First-principles data

r2SCAN-D4/SMD//B3LYP-D4 with 12 explicit outer waters run on aqueous-phase ligand exchange between [ZrCl4(H2O)2] and Cl⁻ yielding [ZrCl5(H2O)]⁻ + H2O (remark: the same calculation in ωB97M-V/SMD missed its lab check; the method's mean absolute error on like measurements is 1.9 log units) finished: log10 of the stability constant at 25 °C = -1.7
rev-vdW-DF2 run on CH3C(CH3)NCCHN adsorbed on Al/Co-terminated CoAl(110) (remark: this method missed its lab check) finished: formation energy w.r.t. CH4(g) + NH3(g) + H2(g) = 4.56 eV
r²SCAN run on amorphous In-Zn mixed oxide with a molar In-to-Zn ratio of 1:5, Zn atom (bonded to 3 O; to 4 O without the defect; 2.75 Å from the defect) at an O vacancy holding one H (charge -1; as H on metal; the missing O was bonded to 4 Zn; nearest metals Zn at 1.8 Å, Zn at 1.9 Å, Zn at 2.1 Å, Zn at 2.7 Å and Zn at 3.1 Å) (remark: not checked against measurements; a learned potential made the glass; it may ionize in a larger cell; metals trap two of the electrons, and in HSE06 such forms are almost never as stable as charge +1; without the cell's charged background, about 0.2 eV higher per unit of positive charge; with the core hole its sign may differ) finished: initial-state Zn 1s core-level binding energy shift relative to the Zn average in the defect-free film = 0.74 eV, initial-state Zn 1s core-level binding energy shift relative to the same atom in the defect-free structure = 0.61 eV
rev-vdW-DF2 run on CH3N(CH3)CH2CH2NCH3(ads) → CH3NCH2CHN(CH3)CH3(ads) + H(ads) on NiSi(111) with mixed Ni/Si termination (remark: this method missed its lab check) finished: transition-state energy relative to the adsorbed reactant = 1.26 eV
transition-state theory on rev-vdW-DF2//r2SCAN+rVV10 run on diamond(111), with one H on each top C atom, reaction C-H* + MoO2Cl2 → C-MoO2Cl* + HCl (ligand exchange on a hydrogen-ended surface), 0.88 nm² cell (remark: not checked against measurements) finished: log10(k/s⁻¹) from the adsorbed state at 300 °C = -16.7, log10(k/s⁻¹) from the adsorbed state at 400 °C = -12.3
r2SCAN+rVV10 run on am-HfO2 with 6.7 F per nm² of surface, top Hf atom (originally bonded to 5 F and 1 O) carrying 2 Cl (the surface has 2 F fewer), 1.19 nm² surface cell (remark: a state may be metastable; one patch of a glass that a learned potential made; the surface is metastable, as it has a lower form) finished: Bader net atomic charge (NAC) of Hf = 2.75 e, total net charge on the ligands (Bader) = -1.33 e, distance the Hf atom is displaced outwards = 0.14 Å, length of the shortest bond between Hf and a surface atom = 2.01 Å, remaining surface coordination of the Hf atom, ligands excluded = 5
transition-state theory on optB88-vdW//r2SCAN+rVV10 run on α-cristobalite SiO2(101) with 4.9 single silanols per nm², reaction O-[C3H9Si]* + Ru(EtCp)2 → O-Ru(EtCp)* + [C3H9Si]EtCp (Ru(EtCp)2 = bis(ethylcyclopentadienyl)ruthenium) at a full inhibitor layer of (dimethylamino)trimethylsilane (bound by SiMe3(NMe2) + H* → SiC3H9* + C2H7N; 2.5 per nm²), 1.63 nm² cell, gas at 10 Pa (remark: not checked against measurements; from a constrained structure, not a true saddle; with estimated vibrations) finished: base-10 logarithm of the unimolecular rate constant from the adsorbed state in s⁻¹ at 250 °C = -38.5
r²SCAN run on coincidence interface of Rh(111) with N-terminated wurtzite AlN(000-1), commensurate 4:3 interface supercell, rotated 30°, AlN strained -0.1%/-0.1% (remark: not checked against measurements; an idealized interface; its electronic or magnetic state is unsure) finished: work of separation between the interfacial Rh layer and the rest of the Rh = 4.23 J/m^2
rev-vdW-DF2 run on CH2CH adsorbate on the aluminum-terminated (001) face of θ-CuAl2 finished: smallest bond length between C of the adsorbate and Al of the surface = 2.00 Å, C–H bond length in the adsorbate = 1.11 Å, adsorbate C–C bond length = 1.54 Å
optB88-vdW//rev-vdW-DF2 run on decomposition of surface-bound CH3C(O)2CHC(CH)O to surface-bound CH3C(O)2CHC(C)O and hydrogen adatom on Mo(110) (remark: not checked against measurements) finished: Δ_rE for separately adsorbed species = -0.30 eV
r²SCAN run on TiSi2 (space group Cmcm, no. 63), H in an interstitial position (H_i), ground-state configuration, H adjacent to 2 Si and 2 Ti finished: H Bader charge = -0.68 e, Bader atomic volume of hydrogen = 4.7 Å³
HSE06//r2SCAN+rVV10 run on fluorinated wurtzite ZnO(0001) (5.6 bridging F/nm²) after substitution of 5.5 O/nm² by 2 F each, 1.08 nm² surface cell (remark: the polar slab has an unscreened field) finished: valence band maximum of the slab's upper half relative to vacuum = -8.81 eV, CBM of the slab's upper half vs. vacuum = -4.56 eV